First-principles data

Sr3Si2As4 [C2/c], (001) surface, ending in Si over As by r2SCAN+rVV10 -> tensile surface stress averaged over directions 0.6 N/m
BaLa2ZnS5 [I4/mcm], (112) surface, ending in half a plane of Zn2S2 over S by r²SCAN -> tensile surface stress averaged over directions 0.5 N/m
ThCr2Si2-type Co2SrSi2, (103) face, outermost layer Co, subsurface Si by r²SCAN -> tensile surface stress averaged over directions 0.0 N/m
Zr6O2N [Pnnm], (001) surface, ending in Zr2O over Zr2N by r²SCAN -> tensile surface stress averaged over directions 1.5 N/m
Sc3YO [P2_1/c], (10-1) face, outermost layer Sc, subsurface YSc2O by r²SCAN -> tensile surface stress averaged over directions 1.6 N/m
cuprite (Cu2O), (111) face, outermost layer O, subsurface 4 Cu by r²SCAN -> tensile surface stress averaged over directions 1.2 N/m
RuSc3Si3 [Pnma], (101) face, outermost layer Si, subsurface Sc, Sc and Si by r²SCAN -> tensile surface stress averaged over directions 0.7 N/m
BaSn2Sb2 [R-3m], (10-11) surface, ending in half a plane of Ba over Sn by r2SCAN+rVV10 -> tensile surface stress averaged over directions 0.4 N/m
N2H7GaF4 [C2/m], (110) face, outermost layer H, subsurface H and NH2 by r2SCAN+rVV10 -> tensile surface stress averaged over directions 0.2 N/m
ThSe2 [Pnma], (011) surface, ending in Se over Se and Th by r2SCAN+rVV10 -> tensile surface stress averaged over directions 1.1 N/m
Ga3PdEu [Cmcm], (110) face, outermost layer Ga, subsurface 2 Ga by r²SCAN -> tensile surface stress averaged over directions 1.0 N/m
IrScSr2O6 [C2/m], (20-1) face, outermost layer half a layer of Sc, subsurface 2 O by r²SCAN -> tensile surface stress averaged over directions 0.0 N/m
ordered Hg0.5Zn0.5Te [P-4m2], (112) face, outermost layer Te, subsurface HgZn by r2SCAN+rVV10 -> tensile surface stress averaged over directions 0.4 N/m
Rh2BaP2 [I4/mmm], (001) face, outermost layer half a layer of Ba, subsurface P by r²SCAN -> tensile surface stress averaged over directions 0.9 N/m
Ag2FeGeSe4 [Pmn21], (110) surface, ending in Fe over Se by r²SCAN -> tensile surface stress averaged over directions -0.1 N/m
TiAgF6 [P-1], (10-1) face, outermost layer half a layer of Ag, subsurface F by r²SCAN -> tensile surface stress averaged over directions -0.4 N/m
Sc3As2Te [P6_3/mmc], (0001) face, outermost layer half a layer of Te, subsurface Sc by r²SCAN -> tensile surface stress averaged over directions 0.2 N/m
Rh2LaP2 [P4/nmm], (101) face, outermost layer half a layer of La, subsurface RhP by r²SCAN -> tensile surface stress averaged over directions 1.6 N/m
ordered Ga0.5Al0.5O [R-3m], (01-12) face, outermost layer O, subsurface GaAl by r²SCAN -> tensile surface stress averaged over directions 1.3 N/m
GaMg3Sr [P2_1/m], (001) face, outermost layer Mg, subsurface Sr by r²SCAN -> tensile surface stress averaged over directions 0.5 N/m
ordered CoGa0.5Al0.5 [Fm-3m], (110) face, outermost layer Co2GaAl, subsurface Co2GaAl by r²SCAN -> tensile surface stress averaged over directions 2.4 N/m
Sc2SeS2 [Immm], (011) surface, ending in S over Sc by r²SCAN -> tensile surface stress averaged over directions 0.3 N/m
SrSb2 [P21/m], (001) surface, ending in Sb over Sr by r2SCAN+rVV10 -> tensile surface stress averaged over directions -1.6 N/m
ZrSe3 [P2_1/m], (100) face, outermost layer Se, subsurface Se and Zr by r2SCAN+rVV10 -> tensile surface stress averaged over directions 0.1 N/m
Sr3NiScO6 [C2/c], (11-1) surface, ending in 2 Sr over O by r2SCAN+U -> tensile surface stress averaged over directions 0.9 N/m
orthorhombic SnTi3, (110) face, outermost layer TiSn, subsurface Ti by r²SCAN -> tensile surface stress averaged over directions -0.2 N/m
Ca5Sb2As2 [Cmce], (110) surface, ending in half a plane of Ca over Ca and Sb by r2SCAN+rVV10 -> tensile surface stress averaged over directions 1.0 N/m
AuPdF5 [P-1], (01-1) face, outermost layer F, subsurface F and PdAuF by r²SCAN -> tensile surface stress averaged over directions 0.5 N/m
Al8C3N4 [R-3m], (10-11) face, outermost layer Al, subsurface N, Al, C, Al, N, Al and C by r²SCAN -> tensile surface stress averaged over directions -0.2 N/m
TaYbO4 [P2/c], (010) face, outermost layer 2 O, subsurface Yb by r²SCAN -> tensile surface stress averaged over directions 1.5 N/m
YbSe2 [P4/nmm], (100) face, outermost layer half a layer of YbSe2, subsurface YbSe2 by r²SCAN -> tensile surface stress averaged over directions 1.0 N/m
SrSbAs [P2_1/m], (10-2) face, outermost layer Sb, subsurface Sr by r2SCAN+rVV10 -> tensile surface stress averaged over directions 0.4 N/m